DFT results

| Compound | Case | Theory | Remark | Dissociation energy for release of a free Br atom, defect charge q = 0 in both initial and final states [eV] | Binding energy relative to an isolated Br atom with the Fermi level at the Si valence band maximum (positive = bound) [eV] | E$_b$ vs. free Br atom (E$_F$ at Si midgap, positive if bound) [eV] | E$_b$ vs. free Br atom (E$_F$ = E$_C$ of Si, positive if bound) [eV] |
|---|---|---|---|---|---|---|---|
| N_2O≡Si• dangling bond with added Br, near the Si$_4$O$_5$N$_2$/Si(001) interface | z = 1.9 Å into amorphous Si$_4$O$_5$N$_2$, with z = 0 at interface 1 | HSE | one site in one model; the site was built around H, so may be tight; a lower structure may be missing; not checked against measurements | 3.56 | 2.43 | 2.99 | 3.56 |